Simulation summary

α-cristobalite SiO2(101) with 4.9 single silanols per nm², reaction O-Ge(OEt)3* + Se(SiMe3)2 → O-Ge(OEt)2(Se(SiMe3))* + SiMe3(OEt) (ligand swap with a co-reactant; following O-H* + Ge(OEt)4 → O-Ge(OEt)3* + EtOH; the grafted Ge is bonded to one O of the surface), 1.63 nm² cell | r2SCAN+rVV10 | TS bond length of the new Ge-Se bond 2.47 angstrom | TS bond length of the new Si-O bond 1.93 angstrom | saddle-point distance R(Se···Si) of the bond broken in the reaction 2.66 angstrom | saddle-point distance R(Ge···O) of the bond broken in the reaction 1.98 angstrom